Calculated properties

## CoNi2 (No. 63)
r²SCAN results
number of 3d electrons per cobalt atom in filled states: 7.7
centre of gravity of the occupied Co 3d states with respect to the Fermi energy: -3.07 eV
number of 3d electrons per nickel atom in filled states: 8.8
centre of gravity of the occupied Ni 3d states with respect to the Fermi energy: -2.46 eV

## PaNH2 (No. 59)
r²SCAN results
formation energy per atom: -1.05 eV/atom

## ordered Ta1.5Nb0.5S3 (No. 182)
r²SCAN results
pressure coefficient of the band gap dE_g/dP: -1.1 meV/GPa
computed change in band gap per unit volumetric strain: 0.12 eV
computed direct-gap volume deformation potential a_V: -2.82 eV
log-log slope of magnetic moment versus volume: 0.69
bulk modulus: 109 GPa

## TaV5Mo4 (P4/mmm)
r²SCAN results
unscreened Drude plasma energy: 6.42 eV
smallest principal Drude plasma energy ħω_p: 5.22 eV
lowest plasmon energy: 11.25 eV
solar absorptivity of the opaque material: 33 %
visible light transmission (VLT) through a 10 nm film: 15 %
width of the photon-energy range with hyperbolic dispersion: 0.00 eV